First-principles data

With DFT (LDA), we obtain for Ag2 Cr3 S8 Ta1 [R-3m, rhombohedral] (120° magnetically ordered state) a largest spin moment on one atom of 2.452 μB and an energy relative to the parallel start of 21.55 meV per Cr atom.

With hybrid DFT (HSE06), we obtain for CuInCr4Se8 [F-43m] (spins parallel) a largest spin moment on one atom of 3.124 μB.